[r²SCAN+rVV10] In8SbAs7 [F-43m]: directionally averaged linear thermal expansion coefficient αL at 100 K = 2.3 ppm/K, directionally averaged linear thermal expansion coefficient αL at 200 K = 4.6 ppm/K, directionally averaged linear thermal expansion coefficient αL at 300 K = 5.1 ppm/K, directionally averaged linear thermal expansion coefficient αL at 400 K = 5.3 ppm/K, directionally averaged linear thermal expansion coefficient αL at 500 K = 5.5 ppm/K, directionally averaged linear thermal expansion coefficient αL at 700 K = 5.5 ppm/K
[r²SCAN+rVV10 and r²SCAN] antarcticite (CaCl2·6H2O): Froehlich coupling parameter of the electron polaron = 3.17, polaron binding energy for electrons = 164 meV, electron-polaron mass m_pol = 0.90 m_e, dimensionless Fröhlich hole–phonon coupling constant = 8.30, average energy of the polar longitudinal-optic modes = 49 meV
[r²SCAN+U and HSE06] manganese iron gallium oxide (Mn2FeGaO6) [P1] (remark: signs depend on the cell's orientation): piezoelectric stress coefficient e11 = 0.02 C/m2, piezoelectric stress coefficient e12 = -0.04 C/m2, piezoelectric stress coefficient e13 = 0.01 C/m2, piezoelectric stress coefficient e14 = -0.04 C/m2, piezoelectric stress coefficient e15 = -0.72 C/m2, piezoelectric stress coefficient e16 = 0.30 C/m2
[r²SCAN + SOC] AgHgSbSe2 [P21/m], conduction electrons (remark: The undoped crystal's own electrons and holes change the coefficient by 10 μV/K or more up to 10¹⁸ per cm³ at 300 K, up to 10¹⁹ at 600 K and up to 10²⁰ at 900 K, and the second set's often at heavier doping and lower temperature too. Those values hang on the gap, and on giving electrons and holes the same relaxation time. r2SCAN usually makes a gap too narrow. HSE06 gives these bands a gap of 0.33 eV): absolute Seebeck coefficient S(T = 300 K) at doping level N = 1e+18 cm⁻³ = -554 μV K⁻¹, absolute Seebeck coefficient S(T = 300 K) at doping level N = 1e+19 cm⁻³ = -417 μV K⁻¹, absolute Seebeck coefficient S(T = 300 K) at doping level N = 1e+20 cm⁻³ = -233 μV K⁻¹, absolute Seebeck coefficient S(T = 300 K) at doping level N = 1e+21 cm⁻³ = -60 μV K⁻¹
[r²SCAN + SOC] ErAs [Fm-3m] (remark: The undoped crystal's own electrons and holes change the coefficient by 10 μV/K or more up to 10²⁰ per cm³ at 300 K, up to 10²¹ at 600 K and up to 10²¹ at 900 K, and the second set's often at heavier doping and lower temperature too. Those values, of which some even have their sign reversed, hang on the overlap, and on giving electrons and holes the same relaxation time. r2SCAN can close a real gap. In the DFT code and without spin-orbit coupling, HSE06 gives these bands no gap): intrinsic carrier concentration ni at T = 300 K = 3.4e+20 cm⁻³, intrinsic carrier concentration ni at T = 600 K = 3.5e+20 cm⁻³, intrinsic carrier concentration ni at T = 900 K = 3.8e+20 cm⁻³
[r²SCAN+rVV10] TbH2Br [R-3m], at 300 K: median free path ℓ of the phonons that carry heat = 34 nm, median phonon group velocity (heat-carrying modes) = 2.3 km/s, median τph (heat carriers) = 14 ps
[DFT (r2SCAN)] calcium magnesium molybdenum oxide (Ca2MgMoO6) [P21/c]: wavenumber of the most intense infrared band = 339 cm^-1, integrated IR intensity (strongest peak) = 1171 km/mol, total IR intensity = 11183 km/mol, highest polar LO phonon frequency = 774 cm^-1
[r²SCAN+rVV10] LaYTe3 [Cmcm]: largest phonon frequency in the Brillouin zone = 210 cm^-1, highest zone-centre LO frequency = 210 cm^-1, average phonon wavenumber = 103 cm^-1, Debye temp. (from avg. phonon frequency) = 198 K, max. phononic bandgap width = 0 cm^-1, zero-point energy (ZPE) = 19.2 meV/atom
[r²SCAN+rVV10] strontium selenogallate [Cccm], calculated at 300 K: median group speed of heat-carrying modes in the direction of best heat conduction = 1.5 km/s, median lifetime of the phonons responsible for heat conduction along the easiest heat-flow direction = 12 ps
[DFT (r2SCAN)] beta-magnesium sulfate, calculated at 300 K: a-axis lattice thermal conductivity = 5.0 W/mK, κ_lat (b axis) = 6.1 W/mK, c-axis phonon thermal conductivity kph = 6.1 W/mK
[PBEsol + SOC] niobium gallium tin carbide (Nb4GaSnC2) [P-6m2]: phonon energy at which the cumulative resistivity at 77 K reaches 50% of its total = 18 meV
[DFT (r2SCAN)] Gd2GeO5 [P21/c], at 300 K: frequency below which phonons contribute 50% of κL = 53 cm^-1, frequency below which phonons contribute 90% of κL = 185 cm^-1